Compound & Space group & Case & Functional & Median mean free path of heat-carrying phonons [nm] & Median v$_{g}$ of heat-carrying phonons [km s⁻¹] & Thermal-conductivity-weighted median phonon lifetime [ps] \\
\hline
Cu2 Hg1 S1 Se3 Si1 & Cm, #8 & evaluated at temperature T = 300 K & r2SCAN meta-GGA & 53 & 1.8 & 27 \\
ZrSi2-type HfSi$_{2}$ & - & evaluated at temperature T = 300 K & r2SCAN meta-GGA & 73 & 3.1 & 23 \\